Computed values

Calculations on the band of the Si-O stretch of OH bonded to Hf and Si (mixed with the motion of the slab's own bonds; one mode per cell) at the reacting site after the step O-HfCl3* + H2S → O-HfCl2(SH)* + HCl (earlier: HfCl4 binds at O-H and loses Cl as HCl) on α-cristobalite SiO2(101) with 4.9 single silanols per nm² (1.6 nm² cell) with r2SCAN+rVV10 (remark: not checked against measurements; the product may have lower forms) yield an infrared intensity (per cell, field normal to the surface) of 55 km/mol.

With CCSD(T)//ωB97X-D3(BJ), we obtain for the reaction TiI4(g) + SiH3N(CH3)2(g) → Ti(N(CH3)2)I3(g) + SiH3I(g) (ligand exchange) (remark: not checked against measurements) a reaction enthalpy at 298 K of -8.7 kJ/mol.

Calculations on a pair made of a Ga-site vacancy and S incorporated on the N sublattice in wurtzite gallium mononitride (charge -2, atom: S with 3 Ga at 2.24 to 2.25 Å, part of the defect) with HSE06 ΔSCF on r2SCAN geometries (remark: such values missed their lab check, which had only other elements) yield a core-level S 2p binding-energy shift (relative to S on N's site at charge +1) of -1.91 eV.

With RPBE//rev-vdW-DF2, we obtain for CH2N(CH2)CHCH adsorbed on Ni-terminated δ-Ni2Si(100) (axes b < a < c) (remark: the same calculation in rev-vdW-DF2 missed its lab check) a formation energy (against CH4(g), NH3(g) and H2(g)) of 6.50 eV.

Calculations on the process e⁻ + Mo(C6H6)(CO)3 → Mo(CO)3⁻ + C6H6 (DEA, gas phase) with B2GP-PLYP-D3(BJ)//ωB97X-D3(BJ) (remark: not checked against measurements) yield a thermochemical threshold energy at 0 K of 1.53 eV.

With rev-vdW-DF2, we obtain for the reaction Mo(C6H6)* → Mo(cyclo[CCHCHCHCHCH])* + H* on Mo(110) a C-H distance in the transition state (breaking bond) of 1.68 Å, a magnitude of the transition state's imaginary frequency (rigid slab) of 1084 cm-1, a net Bader charge on the adsorbate in the transition state of -1.30 e and a zero-point correction to the forward barrier of -0.18 eV.

Calculations on an isolated pair of neutral P and Kr atoms (lowest electronic state found, relative to the separate atoms) with scalar-relativistic MP2 (remark: not checked against measurements) yield an interaction energy (3 Å apart) of 0.271 eV, an interaction energy (3.25 Å apart) of 0.109 eV and an interaction energy (3.5 Å apart) of 0.035 eV.

Calculations on the intermediate in the aqueous oxidation of the Ge-Ge bond of GeHF2-GeH3 (a cluster model of germanium) by peracetic acid (3 further explicit waters, etchant at 1 mol/L, multistep oxidation; at this point: adduct) with ωB97M-V/SMD//B3LYP-D4 yield a Ge-Ge Wiberg bond order (bond to the leaving group) of 0.94, an intrinsic atomic orbital charge on the central Ge of 1.08 e, an intrinsic atomic orbital charge on the leaving Ge of 0.29 e and a Ge-O Wiberg bond order (new bond) of 0.59.

Calculations on Pt(CH2) on the (111) surface of platinum with rev-vdW-DF2 yield a net Bader charge on the adsorbate of 0.06 e, a work function change on adsorption (one adsorbate per 1.29 nm²) of -0.50 eV and a highest harmonic wavenumber of the adsorbate of 3001 cm-1.

With transition-state theory on optB88-vdW//r2SCAN+rVV10, we obtain for (cyclopentadienyl)tris(dimethylamido)hafnium adsorbed on a full inhibitor layer of ethanol (bound by EtOH → C2H5O* + ½ H2; 4.7 per nm²) on Cu(111) (clean surface) (1.48 nm² cell, gas at 10 Pa) (remark: not checked against measurements; with estimated vibrations) a log10 of the equilibrium fractional coverage by the intact molecule, ignoring reactions (250 °C) of -8.6.

With B2GP-PLYP-D3(BJ)//ωB97X-D3(BJ), we obtain for the gas-phase dissociative electron attachment e⁻ + PdOF → PdO + F⁻ (remark: not checked against measurements) a thermochemical threshold energy at 0 K of 0.52 eV.

With optB88-vdW//r2SCAN+rVV10, we obtain for the reaction RuCp2 → C10H9Ru* + H* (by C-H scission; RuCp2 = bis(cyclopentadienyl)ruthenium) at a full inhibitor layer of butanethiol (bound by BuSH → C4H9S* + ½ H2; 5.7 per nm²) on bare Ru(0001) (1.57 nm² cell) (remark: not checked against measurements; from a constrained structure, not a true saddle) a transition-state energy (relative to the separated reactants) of 5.77 eV, an activation barrier (from the adsorbed state) of 6.52 eV and a shift of the transition-state energy by the inhibitor (inhibited less uninhibited surface, each at its best site) of 7.32 eV.